Computed values

polar Pca2₁ phase of HfO2 with 6.25 cat.% Ti, (111) film, +2% biaxial strain, one Hf30Ti2O64 SQS; LDA (remark: not checked against measurements); ε_r^S (static, mean): 25.8; ε_⊥ (static, normal to the film plane, fixed strain): 23.6; mean high-frequency relative permittivity: 5.29; static dielectric constant along the long a axis at fixed strain: 22.0; constant-strain static dielectric constant, b-axis component: 28.7; static dielectric constant along the polar c axis at fixed strain: 26.9
P-doped amorphous SiO2 (PSG) with eight Si atoms for every P atom (simulation cell Si32P4O74), one HF molecule, passing through a ring of 6 Si, 2 P and 8 O at one periodic cell's bottleneck, centred 2.18 Å from the nearest atom of the undisturbed structure, closest contact 1.66 Å between H of the gas and O of the glass; PBE0-D3(BJ) on r²SCAN+rVV10 geometries (remark: not checked against measurements; the glass is a bond-switching model); permeation barrier (highest point on the lowest-barrier path through the glass, relative to the free gas): 0.23 eV; overall diffusion barrier along the optimal minimum-energy path (MEP) through the glass, referenced to the lowest-energy site: 0.84 eV
isolated Ga atom dissolved in a-SiOC (9% C, no H), charge state +1, E_F at midgap, averaged over the lowest-energy site of each cell; PBEsol on r²SCAN geometries (remark: not checked against measurements; the glass is a bond-switching model); formation energy with μ_Ga = E(bulk Ga): 0.88 eV; solution energy relative to an isolated Ga atom: -2.18 eV
non-crystalline In-Zn oxide of metal composition In:Zn = 1:3, Zn atom (neighbours O at 1.94, 1.96 and 1.98 Å; nearest metal Zn at 2.93 Å; 1.8 Å from the defect) with the most spin in its sphere at an O vacancy (charge +1; the missing O was bonded to 1 In and 3 Zn; nearest metals Zn at 1.8 Å, Zn at 2.0 Å, Zn at 2.4 Å, In at 2.6 Å and Zn at 3.1 Å); HSE06 on r²SCAN geometries (remark: not checked against measurements; a learned potential made the glass; it may ionize in a larger cell; the isotropic part lacks core polarization; this form is never the stable one in HSE06); contact hyperfine coupling to the Zn-67 nucleus: 205 MHz; principal value of A(⁶⁷Zn) with the smallest magnitude: 196 MHz; zinc-67 principal hyperfine parameter A of intermediate magnitude: 198 MHz; ⁶⁷Zn hyperfine coupling A_zz (largest-magnitude principal value): 219 MHz
Si(001)-2x1:H, reaction SiHCl(g) + H* → SiH2Cl* (insertion in a surface bond) at a surface Si atom, lateral cell area of 2.36 nm²; ωB97M-V//r²SCAN+rVV10 with a CCSD(T) cluster correction (remark: not checked against measurements); energy barrier measured from the adsorbed state: 0.24 eV; energy of the transition state above the separated reactants: -0.45 eV; activation energy of the reverse reaction: 1.89 eV
Rh (Fm-3m), unsupported 0.27-nm-thick nanosheet with (110) faces, made, 2-monolayer film, J ∥ [1-10], 300 K; r2SCAN (remark: not checked against measurements); width-normalised Sharvin conductance G_Sh/W: 6.98 G₀/nm; Sharvin conductance per unit cross section G_Sh/A: 2.01 ×10¹⁵ S/m²; area-normalized ballistic conductance relative to bulk: 0.869; bulk-normalized conductivity (CRTA, same τ as bulk): 0.843
Gd-doped antipolar orthorhombic Pbca ZrO2 with 6.25% Gd on the cation sites and 1.56% charge-compensating O vacancies on the O sites, -1% biaxial strain relative to the polar phase's (001) plane, lowest-energy orientation for this phase, one Zr30Gd2O63 SQS cell; HSE06 on r²SCAN+rVV10 geometries (remark: not checked against measurements; 4f levels left out); ΔE_HOMO relative to the polar Pca2_1 film, aligned at the anions: -0.10 eV; conduction-band-minimum shift from the polar Pca21 film's value, anion-aligned: -0.28 eV
reaction Sc(CH3CH(CH2)CH3)Cp2* → Sc(CH3C(CH2)CH3)Cp2* + H* on Al/Sc-terminated Al3Sc(111); r²SCAN+rVV10//rev-vdW-DF2 (remark: this method puts whole depositions too far uphill; a pose with a barely broken bond is lower); reaction energy relative to isolated adsorbed species, without coadsorbate interactions: 0.14 eV
gaseous SOF3, name: trifluorooxosulfur; ωB97M-V without VV10//ωB97X-D3(BJ) (remark: not checked against measurements); mean static electronic polarisability: 4.62 Å³
hydroxylated m-ZrO2(-111) slab carrying 4.5 bridging OH per nm², reaction O-H* + HfCpCl3 → O-HfCl3* + CpH (HfCpCl3 = trichloro(cyclopentadienyl)hafnium), A = 1.33 nm², P = 10 Pa; transition-state theory on ωB97M-V//r²SCAN+rVV10 (remark: r2SCAN+rVV10 missed its lab check on sticking probabilities; a higher saddle may lie on the way; includes a rearrangement of the surface); activation energy of the reaction from the adsorbed state, from the local Arrhenius slope at 250 °C: 1.26 eV; log k (base 10, k in s⁻¹) for the surface reaction from the adsorbed state at 250 °C: 1.4
wurtzite ZnO (P63mc), C_i center, chemical potentials referenced to the elemental phases; rev-vdW-DF2 with HSE06 band edges (remark: a lower state may be missing; not checked against measurements); formation energy (E_F = E_g/2): 3.33 eV; ground-state defect charge for E_F − E_V = E_g/2: 2 e
solid Ga2(OSiMe3)2Cl4, molecular crystal, space group P21/c, Z = 2 in the primitive cell, hypothetical structure based on the Al analogue; rev-vdW-DF2; D_calc: 1.686 g/cm3; lattice parameter along the unique axis: 9.307 Å; Γ-point frequency of the lowest optical branch: 23 cm^-1